DFT results

formula	case	functional	remark	share of the named motion in the band [%]
α-cristobalite SiO2(101) with 4.9 single silanols per nm²	band of the torsion of OH bonded to Si (one mode per cell) at the reacting site after the step O-H* + Mo(NMe2)4 → O-Mo(NMe2)3* + HNMe2, 1.6 nm² cell	r2SCAN+rVV10	the product may have lower forms	79
NH2/NH-terminated β-Si3N4(0001) (6.0 NH2 nm⁻², 6.0 NH nm⁻²)	band of the rock of CH3 bonded to N (the lower in wavenumber of 2 such; one mode per cell) at the reacting site after the step N-Hf(NH2)(NEtMe)2* + NH3 → N-Hf(NH2)2(NEtMe)* + HNEtMe (earlier: Hf(NEtMe)4 binds at N-H and loses NEtMe as HNEtMe, then NH3 replaces the grafted group's NEtMe with NH2, releasing HNEtMe), cell area 1.5 nm²	r2SCAN+rVV10	the product may have lower forms	67
pristine Ru(0001) slab	band of the bend of CH bonded to two C, Pt and Ru (mixed with the C-C stretch of CH bonded to two C, Pt and Ru; the 5th highest in wavenumber of 8 such; 2 modes per cell) at the reacting site after the step Pt(MeCp)Me3 → C9H15Pt* + H* (Pt(MeCp)Me3 dissociates at a C-H bond of the ring's methyl), cell area 1.0 nm²	r2SCAN+rVV10	the product may have lower forms	52